First-principles data

crystal & system & theory & remark & result \\
\hline
Cu (111), bare & reaction [C4H9S]* + HfI4 → I* + [C4H9S]HfI3 at a full inhibitor layer of butanethiol (bound by BuSH → C4H9S* + ½ H2; 6.1 per nm²), 1.48 nm² cell & r2SCAN+rVV10 & a surface atom is drawn up, over an unknown barrier; an inhibitor lifts off the surface, over an unknown barrier; includes a rearrangement of the surface & partial charge of the reacting Cu atom at the transition state from Bader analysis 0.48 e; partial charge of the reacting S atom at the transition state from Bader analysis -0.57 e; partial charge of the reacting Hf atom at the transition state from Bader analysis 2.05 e; partial charge of the reacting I atom at the transition state from Bader analysis -0.55 e \\
a-InGaZnO$_{4}$ obtained at a quenching rate of 270 K ps⁻¹ & O atom (neighbours Zn at 1.84 Å (which has 3 O), Ga at 1.89 Å (5 O), Zn at 1.92 Å (4 O)), defect-free, quenched sample 2, 1 eV broadening, energy scale calibrated to ZnO's measured peak & r2SCAN with a full core hole & not checked against measurements; a learned potential made the glass & O K-edge absorption cross section at the 1st of 4 peaks 0.98 Mb; X-ray absorption cross-section σ at the 2nd of 4 O K-edge peaks 0.53 Mb; O K-edge absorption cross section at the 3rd of 4 peaks 0.62 Mb; O K-edge absorption cross section at the 4th of 4 peaks 0.60 Mb \\